Simulation summary

According to rev-vdW-DF2//r2SCAN+rVV10, the reaction O-WF5* + NH3 → O-WF4(NH2)* + HF (co-reactant's ligand exchange; following O-H* + WF6 → O-WF5* + HF; the grafted W is bonded to one O of the surface) on silanol-terminated SiO₂(101) in the α-cristobalite structure, αOH = 4.9 OH/nm² (single silanols only) (periodic surface cell, 1.63 nm²) (remark: r2SCAN+rVV10 missed its lab check on barriers; a higher saddle may lie on the way; a lower path may exist) has an activation barrier (from the adsorbed state) of 0.95 eV, a transition-state energy (relative to the separated reactants) of 0.29 eV and a reverse barrier (from an intermediate) of 0.47 eV.